formula & symmetry & case & functional & density of states within about 0.4 eV of the Fermi level [states/eV per atom] \\
\hline
Pt$_3$Ba & C2/m & lanthanum incorporated on the barium sublattice (20-fold site), 1/9 substitution & GGA-PBEsol & 0.574 \\
Ni$_2$NbSi$_2$ & I4/mmm & copper incorporated on the nickel sublattice, 1/10 substitution & r²SCAN+rVV10 & 0.469 \\